Calculated properties

crystal & system & functional & remark & activation barrier from the separately adsorbed reactants [eV] \\
\hline
reaction Rh(cod)(Cp)* + O* → Rh(cyclo[CH2CH2CHCHCH2CHCHCH])(Cp)* + OH* on Rh(111) precovered with 7.6 O per nm² & 1.57 nm² cell, cod: 1,5-cyclooctadiene & rev-vdW-DF2 & this method missed its lab check on clean surfaces' barriers; the layer rearranges into a higher form than its reference, and a lower one may exist; the layer has a lower arrangement that the search missed; the search may have missed a lower arrangement of the layer & 0.91 \\